Computed values

Task: estimate the PBE0-D3(BJ)/SMD//B3LYP-D4 result for the aqueous cleavage of the Ge-O bond of Ge(GeH3)3-OGeH3 (a cluster model of germanium's native oxide) by HCl (3 further explicit waters, etchant at 1 mol/L, its parts already together, associative path) (remark: this method missed its lab check; the change with temperature is unreliable; rough, as its top isn't a saddle).
Answer: log10 k (Eyring, per bond, k in s⁻¹, 80 °C, 1 M preassociated etchant) 6.6

Task: estimate the G0W0@ωB97X-D3(BJ)//ωB97X-D3(BJ) result for gaseous GeMe3F (name: fluorotrimethylgermane).
Answer: E<sub>B</sub> of occupied level 7 (numbered from the HOMO, degenerate levels grouped) 17.2 eV

Q: What does ωB97M-V//ωB97X-D3(BJ) give for the post-reaction complex of the abstraction Al(C<sub>2</sub>H<sub>5</sub>)<sub>3</sub> + O → Al(CH<sub>3</sub>CH)(C<sub>2</sub>H<sub>5</sub>)<sub>2</sub> + OH in the gas phase (S = 1) (remark: not checked against measurements)?
A: The relative enthalpy ΔH at 298 K (isolated reactants taken as zero) is -289.6 kJ/mol.

Q: What does DD-r2SCAN give for Ga on Ti's site in rutile TiO2 (P42/mnm) (net spin 1 μB at charge 0 and 0 μB at charge -1) (remark: depends on the cell's size)?
A: The ΔQ (0/-1) is 3.54 amu^½ Å and the largest shift in atomic position between the relaxed 0 and -1 charge states is 0.27 Å.